{"formula": "tetragonal SrSc4", "sg": "I4/mmm, tetragonal", "xc": "r2SCAN", "mean atomic volume [Å³ per atom]": 29.6}